crystal & space group & system & theory & result \\
\hline
AgInSe2 & R-3m & - & PBEsol & theoretical energy gap between occupied and unoccupied states 0.000 eV \\
tetragonal Mo1 Pd12 Sn3 & P4/mmm, no. 123 & Ga at the Sn position (GaSn) (site 1 of 2), 1 out of 6 & PET-OMat-S (machine-learned potential) & substitution energy 0.0 eV \\
trigonal C1 N2 Nb6 & P312, no. 149 & F at the N position (FN) (site 2 of 2), 1 out of 6 & r²SCAN & cell parameter a 5.355 Å; length of lattice vector c 4.994 Å; ⟨d⟩ from the doped site to its 6 NNs 2.279 Å; volume change per atom 1.211 % \\
monoclinic In1 Pt5 & C2/m, no. 12 & - & PBEsol & heat of formation -0.2 eV atom⁻¹ \\
orthorhombic B3 Ir1 Nb1 & Cmcm, no. 63 & (001) slab, thickness t = 6.3 Å & r²SCAN & near-Fermi-level density of states (DOS, window half-width ≈ 0.2 eV) 0.393 states/eV per atom \\
monoclinic C3 Sn2 Zr5 & C2/m, no. 12 & N at the C position (NC) (site 2 of 2), 1 out of 9 & PBEsol & substitution energy -1.8 eV \\
rhombohedral As4 Ge1 S3 Y8 & R3̄m, no. 166 & neutral vacant S site (VS), 32-atom supercell & r²SCAN+SOC & near-Fermi-level density of states (DOS, window half-width ≈ 0.4 eV) 0.263 states/eV per atom \\
tetragonal Co1 Ir5 Rh4 & P4/mmm, no. 123 & - & r²SCAN & theoretical bandgap energy 0.0 eV \\